A C atom (in a molecule with no bond to the surface; bonded to 3 H and C; one of 4 alike) of intact adsorbed SiH3(NiPr2) on α-cristobalite SiO2(101) with 4.9 single silanols per nm² (coverage 0.61 per nm²) was studied in PBEsol ΔSCF on r2SCAN+rVV10 geometries (remark: not checked against measurements), where its core-level C 1s binding-energy shift (relative to C bonded to 3 H and C in gaseous SiH3(NiPr2)) equals -0.07 eV.